Simulation summary

* isolated slab with 6 metal-atom layers built from bulk ferroelectric Pca21 Hf0.5Zr0.5O2 in the (111) orientation, P ∥ c, alternating Hf/Zr planes, 1×2 cell, 2 OH⁻ (+ face) and 2 H⁺ (− face) adsorbed per 91 Å²: r2SCAN+rVV10 (remark: not checked against measurements) mean bond length of O bound to 2 cations (at the polarization's negative face) 2.00 Å, mean Bader charge of O bound to 2 cations (at the polarization's negative face) -1.27 e, mean bond length of O bound to 3 cations (at the polarization's negative face) 2.15 Å, mean Bader charge of O bound to 3 cations (at the polarization's negative face) -1.34 e, mean bond length of O bound to 4 cations (at the polarization's negative face) 2.18 Å, mean Bader charge of O bound to 4 cations (at the polarization's negative face) -1.33 e